[r2SCAN on r2SCAN+rVV10 geometries] amorphous Si2N2O, reaction Si-N + CH3OH → Si-OCH3 + H-N of one molecule with one Si-N bond, at the bond with the lowest transition state found (remark: barely checked against measurements; a learned potential made the glass; probably about 0.2 eV too low, to judge by coupled cluster on molecules; the attacked bond doesn't fully break; includes the molecule's move from another atom, where it may react more easily): ETS − E(lowest state of the molecule beside the bond) = 1.05 eV
[RPBE] diffusion of the interstitial Cu along the Σ3 (111)[1-10] symmetric tilt grain boundary in rock-salt TiN (remark: not checked against measurements): E_segr vs the same defect in bulk TiN (<0 = bound) = -0.12 eV
[rev-vdW-DF2] the reaction MoOF4* → MoF4* + O* on Mo(110) precovered with 14.3 Al per nm², 1.12 nm² cell (remark: this method missed its lab check on clean surfaces' barriers; the barrier may be far too high, as the path may not begin at the reactant's lowest pose; the barrier may be far too high, as the top wasn't joined to the reactant; no saddle, as the path falls straight to the products): E_max of the proposed path vs. gas-phase reactant = -2.90 eV
[ωB97M-V//ωB97X-D3(BJ)] the reactant complex of the gas-phase abstraction Ir(EtCp)(CO)2 + O → Ir(cyclo[C(CHCH3)CHCHCHCH])(CO)2 + OH, triplet (remark: not checked against measurements): enthalpy relative to the separated reactants at 298 K = -54.5 kJ mol⁻¹
[optB88-vdW//rev-vdW-DF2] the reaction Al(CH3CH(CH2)CH3)3* → Al(CH3CH(CH2)CH3)2* + CH3CH(CH2)CH3* on Al-terminated RuAl(100) precovered with 1.9 CH3CH(CH2)CH3 per nm², 1.61 nm² cell (remark: the same calculation in rev-vdW-DF2 missed its lab check on clean surfaces' barriers): transition-state energy relative to the adsorbed reactant = 0.73 eV
[r2SCAN+rVV10] SiO₂(101)-supported Cu_3 (α-cristobalite phase, 2.4 –OSiMe3 and 2.4 –OH per nm² of surface) (remark: this method missed its lab check; reactions weren't searched for, so a lower one may exist): ΔE (surface-bond-breaking vs lowest-energy intact configuration) = -0.92 eV
[optB86b-vdW on r2SCAN geometries] aluminium in Fm3̄m, #225, vacancy-assisted Ir migration, on Al's site, paired with a vacancy of Al (remark: the same calculation in r2SCAN missed its lab check on differences between solutes): diffusion activation energy at the equilibrium vacancy concentration = 1.94 eV, activation energy of diffusion at a fixed vacancy concentration = 1.42 eV
[DD-r2SCAN] hafnium(IV) oxide in Pca2₁, #29, C substitutional on O (C(O)), on the O site with 4 Hf neighbours at a mean 2.18 Å, net spin 0 μB at charge +4 and 1 μB at charge +3, in a metastable form at charge +3 (remark: it has rearranged away from the named sites; such values missed their lab check): Franck–Condon shift dFC in charge state +4, from the geometry of charge state +3 = 1.44 eV, Huang–Rhys factor for lattice relaxation after the charge-state change +3 → +4, evaluated in charge state +4 = 68, ħΩ (charge +4, +4/+3 configuration coordinate) = 18 meV, Franck–Condon shift dFC in charge state +3, from the geometry of charge state +4 = 1.34 eV, Huang–Rhys factor for lattice relaxation after the charge-state change +4 → +3, evaluated in charge state +3 = 61, ħΩ (charge +3, +4/+3 configuration coordinate) = 18 meV
[transition-state theory on r2SCAN+rVV10 with PBEsol's prefactor] single Hf adatom at a close-packed step of Ta(110) (remark: this method missed its lab check on barriers; the program warned about an electronic state; the slab's magnetism may be an artefact): terrace hopping rate per path at 25 °C = 3.6e+06 s⁻¹, terrace hopping rate per path at 100 °C = 4.7e+07 s⁻¹, terrace hopping rate per path at 250 °C = 8.9e+08 s⁻¹, terrace hopping rate per path at 400 °C = 4.6e+09 s⁻¹
[HSE06 on r2SCAN geometries] non-crystalline InGaZnO₄, O atom (bonded to 2 In and 1 Ga; 3.47 Å from the defect) at an O vacancy (charge +2; the missing O was bonded to 3 In; nearest metals In at 2.1 Å, In at 2.2 Å, In at 2.4 Å, Ga at 3.2 Å and In at 3.3 Å) (remark: such values missed their lab check; a learned potential made the glass): C_Q (e²qQ/h) of ¹⁷O = 4.68 MHz
[r2SCAN meta-GGA] wurtzite aluminium nitride, Li–O defect pair (Li(Al)–O(N)), charge -1, atom: Al with 1 O at 1.85 Å and 3 N at 1.87 to 1.88 Å, 1.8 Å from the defect: ground-state partial charge on aluminum from Bader analysis = 2.41 e, defect-induced change in the Bader charge on aluminum = 0.01 e
[rev-vdW-DF2] the reaction PFO* → PF* + O* on Co(0001) (remark: this method missed its lab check): transition-state energy relative to the adsorbed reactant = 0.71 eV
[DD-PBE0 on HSE06 geometries] ordered Hf₀.₅Zr₀.₅O₂ in Pc, #7, Ga–Y defect pair (Ga(Hf)–Y(Hf)), polar orthorhombic phase, Hf and Zr in alternate (001) planes, charge -1, spin 1/2, about C1 symmetry, nucleus: Ga with 6 O at 1.95 to 2.10 Å, part of the defect, 1.95 Å from the atom with the most spin (remark: a lower, rearranged state exists; the isotropic part lacks core polarization): ⁶⁹Ga isotropic hyperfine coupling = -106 MHz, dipolar hyperfine coupling T(⁶⁹Ga) (A∥ = A_iso + 2T) = -1.18 MHz
[LC-ωPBE-D3(BJ)/SMD//B3LYP-D4] formation of HCl and GeH(OH)(SiH₃)(OSiH₃) from HOCl and GeH(OH)(SiH₃)₂ in aqueous solution, undissociated molecules at 1 mol/L in pure water, no explicit solvent (remark: checked against only a few measurements): Gibbs free energy of reaction at 25 °C = -360.2 kJ mol⁻¹
[r2SCAN+rVV10] parallel bilayer GaSe sliding from the AbbA BccB to the AbbA CaaC configuration, under a vertical pressure of 1 GPa, sites lettered from the bottom, anions in capitals (remark: not checked against measurements): lattice constant set equal to that of the freestanding monolayer = 3.751 Å, change in the electrostatic potential step (top vacuum minus bottom vacuum) = 51.9 mV, switchable out-of-plane polarization P_2D (half the absolute change in dipole per area) = 0.230 pC/m, energy barrier to lateral sliding of the layers = 22.28 meV per unit cell, energy barrier per unit area for interlayer sliding = 1.828 meV/Å², monolayer 2D elastic constant C11 = 84.3 N/m
[a mean-field microkinetic model on rev-vdW-DF2 (worse than guessing on published processes)] thermal ALD of CoSi on Co/Si-terminated CoSi(100) from Co(iPr-amd)2, then SiH4, then H2, doses: 10 Pa for 2 s then 100 Pa for 10 s then 100 Pa for 10 s, with 5 s purges, iPr-amd: N,N'-diisopropylacetamidinate (remark: this model missed its lab check; growth from the precursor alone may be false; the precursor already loosens a ligand as it lands; the model has no sink for the precursor's carbon, so any that stays limits growth; self-limited growth, off the film's composition; growth that counts as self-limited may still rise with the dose): net Co growth per cycle at 300 °C = 4.6 atoms/nm², net Si growth per cycle at 300 °C = 9.2 atoms/nm², net Co growth per cycle at 400 °C = 4.5 atoms/nm², net Si growth per cycle at 400 °C = 8.9 atoms/nm²
[r2SCAN+rVV10] bare Si₀.₇₅Ge₀.₂₅(001)-2×1, gain peak (mostly the Si-H stretch of SiH bonded to three Si) in the infrared difference spectrum (after less before, reacting groups only, field normal to the surface, 20 cm-1 line width) of the step AsH3(g) → AsH2* + H* (at the two atoms of one dimer (bare Si and bare Si)), 2.4 nm² cell (remark: not checked against measurements; the product may have lower forms): integrated absorption intensity A gained per cell, as for one IR line of equal height = 13 km/mol
[r2SCAN+rVV10] bare Ir(111), gain peak (mostly the antisymmetric deformation of CH3 bonded to C) in the infrared difference spectrum (after less before, reacting groups only, field normal to the surface, 20 cm-1 line width) of the step ZnEt* → Zn* + Et* (earlier: ZnEt2 dissociates at its bond to Et), 1.0 nm² cell (remark: such values missed their lab check in r2SCAN+rVV10; noisy force constants; the product may have lower forms): harmonic vibrational frequency = 1446 cm⁻¹
[r2SCAN on r2SCAN+rVV10 geometries] free-standing Hf₀.₅Zr₀.₅O₂ slab (parent phase: monoclinic P21/c, orientation: (001), cation layers: 6), Hf and Zr in alternate planes, 2×1 cell, bare, doped with 1 Ta for Hf and 1 N for O per 53 Å² cell, dopants in the outermost cation layer at the face with the lower vacuum level before doping (remark: the same calculation in r2SCAN+rVV10 missed its lab check): ΔE_seg from the slab center, negative if favorable = -0.645 eV per Ta
[PBE0-D3(BJ)/SMD//B3LYP-D4] bond-breaking attack by aqueous HF, with H₃PO₄ present, on the Si–O bond of the low-k SiOCH model cluster Si(CH₃)(OH)₂–OSi(OH)₃, 3 further explicit waters, etchant at 1 mol/L, its parts already together, associative path (remark: this method missed its lab check; the change with temperature is unreliable): base-10 logarithm of the per-bond Eyring rate in s⁻¹ at 80 °C and a pre-associated etchant concentration of 1 mol L⁻¹ = 2.0, base-10 logarithm of the per-bond Eyring rate in s⁻¹ at 160 °C and a pre-associated etchant concentration of 1 mol L⁻¹ = 1.6
[rev-vdW-DF2] SiH₄ adsorbed on the N(CH₃)₂-precovered Si-terminated NbSi₂(101̄2) surface (3.9 N(CH₃)₂/nm²), 1.53 nm² cell (remark: this method missed its lab check on clean surfaces; the layer rearranges into a higher form than its reference, and a lower one may exist; it may split as it lands; an adsorbed state may be short-lived): ΔE_ads relative to the clean surface (positive = weaker adsorption) = 0.55 eV
[r2SCAN meta-GGA] fcc Ag bicrystal with Σ9 (221)[11̄0] symmetric tilt grain boundaries, pulled along its normal at 0 K with the lateral lattice held, 80-site bicrystal 5.8 Å across at its narrowest with boundaries 14 Å apart, 450 eV cutoff (remark: a rearranged structure's, as it gave way in part first, so it may depend much on the loading steps): ½(σxx + σyy) at peak σzz, z along the loading normal, tension positive = 8.9 GPa, shear traction on the boundary plane at the peak normal stress = 0.0 GPa
[r2SCAN+rVV10] Mo(110)/w-Al₀.₆₇Sc₀.₃₃N(0001)/Mo(110) capacitor in short circuit, 8 cation planes thick, ordered alloy with zigzag chains of the rarer cation, bcc Mo strained to fit the film, abrupt single-domain model, with Nb in place of the metal of the electrode's first plane at its top interface, polarized toward the top interface (remark: not checked against measurements): out-of-plane polarisation at the film centre normalised to the bulk value = 102 %
[DFT (PBEsol)] bare m-ZrO₂(1̄11), band of the C-H stretch of CH3 bonded to N (the higher in wavenumber of 2 such; one mode per cell) at the reacting site after the step SiMe3(NMe2) → SiMe3* + NMe2*, 1.3 nm² cell (remark: such values missed their lab check in r2SCAN+rVV10; the product may have lower forms): harmonic vibrational frequency = 2937 cm⁻¹
[r2SCAN meta-GGA] molybdenum hemicarbide in Pbcn, #60, interstitial S diffusion, at rest S takes a site of C and pushes that atom out, at the highest saddle for diffusion along [001], S next to 5 Mo and 2 C, host Mo displaced off the lattice sites: shortest sulfur-molybdenum distance = 2.17 Å, shortest sulfur-carbon distance = 2.61 Å, S–vacancy distance (vacancy on the nearest ideal Mo site) = 1.43 Å, S jump distance = 1.70 Å
[B3LYP-D4/C-PCM] the second transition state in the aqueous cleavage of the Sc-O bond of Sc(OH)F(H2O)-OSc(OH)2(H2O) (a cluster model of Sc2O3) by HF2⁻, 3 further explicit waters, etchant at 1 mol/L, a path on which the metal first binds the new group; at this point: Sc-F forms: modulus of the imaginary frequency ωi = 114 cm⁻¹
[r2SCAN meta-GGA] dinickel silicide in Pnma, #62, Co2Si-type structure, axes b < a < c, in shear on (010) along [001], other stresses relaxed: Cauchy shear stress at 1.4% shear strain = 0.93 GPa, Cauchy shear stress at 3.5% shear strain = 2.28 GPa, Cauchy shear stress at 7% shear strain = 4.40 GPa, Cauchy shear stress at 10.5% shear strain = 5.69 GPa, Cauchy shear stress at 14% shear strain = 6.25 GPa, Cauchy shear stress at 17.5% shear strain = 6.39 GPa
[r2SCAN with a full core hole] a-InGaO (In:Ga = 1:2), O atom (neighbours Ga at 1.89 Å (which has 5 O), Ga at 1.91 Å (5 O), In at 2.11 Å (5 O)), defect-free, quenched sample 5, 1 eV broadening, energy scale calibrated to ZnO's measured peak (remark: not checked against measurements; a learned potential made the glass): O K-edge XANES peak height (absolute cross section, peak 1 of 2) = 0.96 Mb, O K-edge absorption cross section at the 2nd of 2 peaks = 0.86 Mb
[r2SCAN meta-GGA] ZrSi2 in Cmcm, free-standing 2.48 nm thick (010) film, 16 atomic layers, both faces Si-terminated and cut 2.14 Å above the next Zr layer (remark: not checked against measurements): E − E_bulk per atom (0 K, μ of excess atoms set to that of diamond-cubic Si) = 0.178 eV per atom, 0 K surface excess energy per nominal area with a diamond-cubic silicon reservoir for off-stoichiometric atoms = 2.11 J/m2
[LAK on r2SCAN geometries] a-InZnO (In:Zn = 1:3), In atom (with a share of the trapped electrons; neighbours O at 2.11, 2.21, 2.30 and 2.38 Å; nearest metal Zn at 2.86 Å; 1.42 Å from the defect) at an O vacancy with one H 4.1 Å away (charge -1; as H on metal; the missing O was bonded to 1 In and 3 Zn; the metals nearest to the vacant site are In at 1.4 Å, Zn at 1.8 Å, Zn at 2.1 Å, Zn at 2.7 Å and Zn at 3.3 Å) (remark: such values missed their lab check, which had only other elements; a learned potential made the glass; it may ionize in a larger cell; metals trap two of the electrons, and in HSE06 such forms are almost never as stable as charge +1): ¹¹⁵In NQCC (C_Q) = 169 MHz, EFG asymmetry parameter η = 0.38
[ωB97M-V//ωB97X-D3(BJ)] gas-phase oxidative addition MoHCp(CO)2 + CH3CH2I → MoH(C2H5)CpI(CO)2 (remark: this method missed its lab check on transition metals' reaction enthalpies): enthalpy of reaction at 298 K = -135.0 kJ mol⁻¹, ΔG_rxn (100 °C, 1 bar) = -64.2 kJ mol⁻¹, ΔG_rxn (200 °C, 1 bar) = -45.1 kJ mol⁻¹, ΔG_rxn (300 °C, 1 bar) = -26.2 kJ mol⁻¹, ΔG_rxn (400 °C, 1 bar) = -7.4 kJ mol⁻¹
[r2SCAN meta-GGA] amorphous InGaZnO_x (In/Ga/Zn molar ratio 1/1/2), Ga atom (with a share of the trapped electrons; neighbours O at 1.84, 1.89 and 1.93 Å; nearest metal Ga at 2.44 Å; 1.74 Å from the defect) at an O vacancy holding one H (charge -1; as H on metal; the missing O was bonded to 2 Ga and 1 Zn; nearest metals Ga at 1.5 Å, Ga at 1.7 Å, Zn at 2.1 Å, Zn at 3.2 Å and Zn at 3.4 Å) (remark: a learned potential made the glass; metals trap two of the electrons, and in HSE06 such forms are almost never as stable as charge +1): defect-induced increase in the s-electron population of the atom's sphere = 0.07